DFT results

| formula | symmetry | functional | result |
|---|---|---|---|
| TaMn | Pm-3m | vdW-DF3-opt2 | DOS within ~0.2 eV of EF 0.274 states/eV per atom; average vF 6.470 10⁵ m/s |
| CdZn4Se4Te | Imm2 | DFT-HSE06 | longest Se bond length in the first coordination shell 2.642 Å |